DFT results

Laves phase U2Fe3Ge / r²SCAN / mean Bader effective charge QB of U 0.79 e / mean Bader effective charge QB of Fe -0.26 e / mean Bader effective charge QB of Ge -0.82 e
Cs3AgCd2F9 [P-3m1] / r²SCAN / mean Bader effective charge QB of Cs 0.92 e / mean Bader effective charge QB of Ag 1.21 e / mean Bader effective charge QB of Cd 1.50 e / mean Bader effective charge QB of F -0.77 e